compound  space group  case  method  remark  result
OH⁻-mediated Si–Si scission of SiH3-SiH3 (a cluster representing silicon) in aqueous medium  -  1 further explicit water, etchant at 1 mol/L, associative path  r2SCAN-D4/SMD//B3LYP-D4  this method missed its lab check; the change with temperature is unreliable; with so few waters the barrier may be far off  log10 of the per-bond transition state theory rate in s⁻¹ at 80 °C in 1 M etchant 6.7
amorphous Si3N4 slab with 4.3 F/nm² and 4.3 NH/nm² on its surface  -  C atom (in CO; bonded to O, and to N and Si of the surface) of reacted CO (inserted into a surface Si-N bond), coverage 0.86 per nm²  r2SCAN ΔSCF on r2SCAN+rVV10 geometries  not checked against measurements; one small patch, and a learned potential made the glass; the surface is metastable, as it has a lower form; other products may be lower  C 1s CLS in the initial-state approximation, relative to C bonded to O in isolated CO molecules -0.61 eV
uncoated NiAl(110) substrate  -  ordered monolayer of the phosphonic acid C7H9O3P (R-PO(OH)2 → RPO3H* + ½ H2, R = benzyl), 3.46 molecules per nm², 2 per cell  r2SCAN+rVV10 on rev-vdW-DF2 geometries  this kind of calculation missed its lab check; such changes were mostly too negative  work-function modification Δϕ due to the coating -1.55 eV
amorphous Ga-Zn mixed oxide with a molar Ga-to-Zn ratio of 1:5  -  O atom (bonded to 1 Ga and 3 Zn; 3.36 Å from the defect) (the higher in coupling of 2 such) at an O vacancy (charge +2; the missing O was bonded to 2 Ga and 1 Zn; nearest metals Ga at 1.9 Å, Zn at 2.2 Å, Zn at 3.3 Å, Zn at 3.5 Å and Zn at 3.5 Å)  HSE06 on r2SCAN geometries  such values missed their lab check; a learned potential made the glass; includes a lasting rearrangement of the glass  electric quadrupole coupling constant C_Q of the O-17 nucleus 2.61 MHz
reaction Ni(Me-amd)2(g) + Si2H6(g) → NiSi2(s) + 2 CH3NC(CH3)NCH2(g) + 4 H2(g)  -  Me-amd: N,N'-dimethylacetamidinate  optB88-vdW//rev-vdW-DF2  this method missed its lab check, putting depositions too far uphill  reaction energy (electronic) 0.60 eV; reaction free energy ΔG(T = 200 °C, p_i = 1 bar for each gas) -2.12 eV; reaction free energy ΔG(T = 300 °C, p_i = 1 bar for each gas) -2.59 eV; reaction free energy ΔG(T = 400 °C, p_i = 1 bar for each gas) -3.07 eV
bare (111)-oriented rhodium surface  -  N atom (in C8H24N4Ta; bonded to 2 C and Ta; N-C 1.44 Å, N-Ta 2.06 Å) of reacted Ta(NMe2)5 (split into C8H24N4Ta (on Rh) and C2H6N (on Rh)), coverage 1.01 per nm²  PBEsol ΔSCF on r2SCAN+rVV10 geometries  not checked against measurements; other products may be lower; the hole is probably overscreened in this small cell; a charge-transfer final state, so the main line may lie higher  core-level N 1s binding-energy shift (relative to N bonded to 2 C and Ta in gaseous Ta(NMe2)5, a mean over 5 such atoms, after adding the adsorbate-free surface's work function) 0.31 eV
amorphous In-Ga-Zn-O (In:Ga:Zn = 1:2:1)  -  O atom (bonded to 2 In, 1 Ga and 1 Zn; 3.20 Å from the defect) at an O vacancy holding two H (charge +2; as one H on metal and a hydroxyl; the missing O was bonded to 1 In, 1 Ga and 1 Zn; nearest metals Zn at 1.9 Å, Ga at 2.1 Å, In at 2.9 Å, Ga at 3.3 Å and Ga at 3.3 Å)  HSE06 on r2SCAN geometries  such values missed their lab check; a learned potential made the glass  electric quadrupole coupling constant C_Q of the O-17 nucleus -3.63 MHz
interstitial H near the Al2O3/GaAs(001) interface, the GaAs being As-terminated  -  1.0 Å into the GaAs from interface 2, the lower As-terminated (001) face of GaAs against Al2O3, bonded to 1 As at charge +1, bonded to 1 As at charge -1  HSE06 hybrid DFT  one site in one model  total spin magnetization in charge state 0 1 Bohr magnetons; shortest bond length of the H atom, to As, charge state 0 1.524 angstrom; IAO atomic charge of H for the defect in charge state 0 0.01 e; max. Hirshfeld spin per atom (As, q = 0) 0.30 Bohr magnetons
a regular Si-Si bond with added 2 F near the interface of SiO2 on Si0.75Ge0.25(001) strained to Si  -  1.5 Å into the Si0.75Ge0.25 from interface 1  r2SCAN meta-GGA  one site in one model; one charge is only metastable; includes a wider rearrangement of the stack; its depth differs with its charge; the same calculation in HSE06 missed its lab check  E(+2/0) − E_V, with E_V of Si0.75Ge0.25 -0.52 eV; E(+1/0) − E_V, with E_V of Si0.75Ge0.25 -0.82 eV
α-quartz GeO2  No. 152  Si–Si complex (Si_Ge–Si_Ge), charge 0  r2SCAN meta-GGA  such values missed their lab check  initial-state O 1s core-level shift ΔE_B with respect to the perfect crystal for the atom at 0.6 Å from the defect centre -0.46 eV; initial-state O 1s core-level shift ΔE_B with respect to the perfect crystal for the atom at 2.1 Å from the defect centre -0.31 eV; initial-state O 1s core-level shift ΔE_B with respect to the perfect crystal for the atom at 2.3 Å from the defect centre -0.29 eV; initial-state O 1s core-level shift ΔE_B with respect to the perfect crystal for the atom at 2.6 Å from the defect centre -0.25 eV; initial-state O 1s core-level shift ΔE_B with respect to the perfect crystal for the atom at 2.7 Å from the defect centre -0.28 eV; initial-state chemical shift of the O 1s binding energy with respect to the defect-free host, averaged over 2 atoms located 2.8 Å from the center of the defect -0.26 eV
reaction Ru(EtCp)(dmpd)* → Ru(cyclo[C(CH2CH3)CCHCHCH])(dmpd)* + H* on Ru(10-15) precovered with 5.9 O per nm²  -  1.69 nm² cell, dmpd: 2,4-dimethylpentadienyl  rev-vdW-DF2  this method missed its lab check on clean surfaces' barriers; the layer rearranges into a higher form than its reference, and a lower one may exist; the search may have missed a lower arrangement of the layer  reaction barrier measured from the adsorbed reactant 0.98 eV; apparent activation barrier, referenced to the gas-phase reactant -2.14 eV
C_i near the a-HfO2/a-InGaZn4O7 interface  -  0.4 Å into the amorphous HfO2 from interface 2, bonded to 3 O at charge +4, bonded to 2 O + 1 Zn at charge +2  HSE06 hybrid DFT  one site in one model; shallow levels aren't counted; its depth differs with its charge  stable charge q between the valence and conduction band edges of a-InGaZn4O7 4 e